Task: estimate the DFT-PBEsol result for ScAsS in P4/nmm (remark: without LO-TO splitting).
Answer: highest zone-center phonon 284 cm⁻¹

Task: estimate the DFT-PBEsol result for BeHg4S4Te in R3m (remark: without LO-TO splitting).
Answer: highest zone-center phonon 600 cm⁻¹